Q: What does r2SCAN+rVV10 give for C11H11Br2N2Sb (P21/m)?
A: The electron density of states mass is 3.9 m_e, the effective density of conduction states at 300 K is 1.9e+20 per cm³, the distance to the next conduction band is 0.07 eV, the hole mass is 8.0 m_e, the hole density of states mass is 5.7 m_e and the effective density of valence states at 300 K is 3.4e+20 per cm³.

Q: What does r2SCAN meta-GGA give for YNi2Ga3 (P6/mmm)?
A: The nearest neighbours (Ni–Ga) is 2.40 Å, the nearest neighbours (Ga–Ga) is 2.56 Å and the nearest neighbours (Y–Ga) is 2.96 Å.

Q: What does r2SCAN meta-GGA give for Tb3Cu4Sn4 (Immm)?
A: The absorption of a small sphere in water (400 to 700 nm) is 12 μm²/μm³ and the absorption of a small sphere in water (700 to 1350 nm) is 4.9 μm²/μm³.

Q: What does r2SCAN meta-GGA give for Zn2(PO4)F (C2/c)?
A: The mean electron effective mass is 0.43 m_e.